Calculated properties

compound	system	functional	remark	result
HBr on the (0001) surface of low quartz, α-SiO2, with 9.7 F per nm²	coverage 0.70 per nm², intact	r2SCAN+rVV10	-	deformation energy of the substrate 0.02 eV; E_def(adsorbate) 0.00 eV; interaction energy between the distorted adsorbate and distorted surface -0.22 eV; nonlocal dispersion contribution to the adsorption energy -0.11 eV; zero-point vibrational energy difference upon adsorption 0.03 eV; largest harmonic wavenumber of the adsorbed species 2631 cm-1
NH2 adsorbed on bare amorphous Al2O3	coverage 0.90 per nm², intact	r2SCAN+rVV10	one small patch, and a learned potential made the glass	deformation energy of the substrate 0.43 eV; E_def(adsorbate) 0.03 eV; interaction energy between the distorted adsorbate and distorted surface -2.18 eV; nonlocal dispersion contribution to the adsorption energy -0.08 eV; zero-point vibrational energy difference upon adsorption 0.16 eV; largest harmonic wavenumber of the adsorbed species 3595 cm-1
ZnEt2 adsorbed on bare Nb(110)	coverage 0.81 per nm², intact	r2SCAN+rVV10	at best metastable, as a reacted form is lower in r2SCAN+rVV10	deformation energy of the substrate 0.28 eV; E_def(adsorbate) 1.33 eV; interaction energy between the distorted adsorbate and distorted surface -3.44 eV; nonlocal dispersion contribution to the adsorption energy -0.51 eV
Hf(NMe2)4 adsorbed on GaAs(100)-(2×2), ending in As-S pairs	coverage 0.78 per nm², intact	r2SCAN+rVV10	a bond of the surface opens	deformation energy of the substrate 1.08 eV; E_def(adsorbate) 0.73 eV; interaction energy between the distorted adsorbate and distorted surface -3.07 eV; nonlocal dispersion contribution to the adsorption energy -0.71 eV
SiH2Cl2 adsorbed on the clean m-ZrO2(001) surface	coverage 0.93 per nm², intact	r2SCAN+rVV10	the surface is metastable, as it has a lower form; at best metastable, as a reacted form is lower in r2SCAN+rVV10; a bond of the surface opens	deformation energy of the substrate 1.96 eV; E_def(adsorbate) 3.48 eV; interaction energy between the distorted adsorbate and distorted surface -7.75 eV; nonlocal dispersion contribution to the adsorption energy -0.46 eV; zero-point vibrational energy difference upon adsorption 0.06 eV; largest harmonic wavenumber of the adsorbed species 2308 cm-1
SiHCl3 on the clean wurtzite ZnO(10-10) surface	coverage 0.75 per nm², intact	r2SCAN+rVV10	at best metastable, as a reacted form is lower in r2SCAN+rVV10	deformation energy of the substrate 1.41 eV; E_def(adsorbate) 3.08 eV; interaction energy between the distorted adsorbate and distorted surface -6.50 eV; nonlocal dispersion contribution to the adsorption energy -0.39 eV; zero-point vibrational energy difference upon adsorption 0.02 eV; largest harmonic wavenumber of the adsorbed species 1570 cm-1
adsorption structure of GeH4 on bare, non-hydroxylated β-Si3N4(0001)	coverage 0.67 per nm², intact	r2SCAN+rVV10	the surface is metastable, as it has a lower form; at best metastable, as a reacted form is lower in r2SCAN+rVV10	deformation energy of the substrate 0.19 eV; E_def(adsorbate) 0.25 eV; interaction energy between the distorted adsorbate and distorted surface -1.43 eV; nonlocal dispersion contribution to the adsorption energy -0.21 eV; zero-point vibrational energy difference upon adsorption 0.06 eV; largest harmonic wavenumber of the adsorbed species 2257 cm-1
Mo(CO)6 on the bare copper (100) surface	coverage 0.99 per nm², intact	r2SCAN+rVV10	at best metastable, as a reacted form is lower in r2SCAN+rVV10	deformation energy of the substrate 0.15 eV; E_def(adsorbate) 2.08 eV; interaction energy between the distorted adsorbate and distorted surface -3.14 eV; nonlocal dispersion contribution to the adsorption energy -0.89 eV
RuO4/Si0.5Ge0.5(100)-p(2×2), bare surface, buckled dimers	coverage 0.82 per nm², intact	r2SCAN+rVV10	not fully relaxed; partly dissociated, with a bond stretched by over 18%; the gap nearly closes, so it's sensitive to the cell and method; one random arrangement of the alloy; at best metastable, as a reacted form is lower in r2SCAN+rVV10	deformation energy of the substrate 1.27 eV; E_def(adsorbate) 8.19 eV; interaction energy between the distorted adsorbate and distorted surface -15.58 eV; nonlocal dispersion contribution to the adsorption energy -0.34 eV; zero-point vibrational energy difference upon adsorption 0.01 eV; largest harmonic wavenumber of the adsorbed species 866 cm-1
O2/GaN(10-10)-(NH2,H) with one NH2 on every top Ga and one H on every top N	coverage 1.01 per nm², intact	r2SCAN+rVV10	-	deformation energy of the substrate 0.00 eV; E_def(adsorbate) 0.00 eV; interaction energy between the distorted adsorbate and distorted surface -0.15 eV; nonlocal dispersion contribution to the adsorption energy -0.10 eV; zero-point vibrational energy difference upon adsorption 0.01 eV; largest harmonic wavenumber of the adsorbed species 1599 cm-1
MgCp2 adsorbed on hydroxylated monoclinic HfO2(001), with 7.6 bridging OH per nm²	coverage 0.95 per nm², intact	r2SCAN+rVV10	partly dissociated, with a bond stretched by over 18%	deformation energy of the substrate 0.76 eV; E_def(adsorbate) 1.83 eV; interaction energy between the distorted adsorbate and distorted surface -3.82 eV; nonlocal dispersion contribution to the adsorption energy -0.73 eV
N2O on fluorinated bixbyite Y2O3(111) (3.1 bridging F/nm²)	coverage 0.52 per nm², intact	r2SCAN+rVV10	-	deformation energy of the substrate 0.02 eV; E_def(adsorbate) 0.01 eV; interaction energy between the distorted adsorbate and distorted surface -0.49 eV; nonlocal dispersion contribution to the adsorption energy -0.14 eV; zero-point vibrational energy difference upon adsorption 0.02 eV; largest harmonic wavenumber of the adsorbed species 2361 cm-1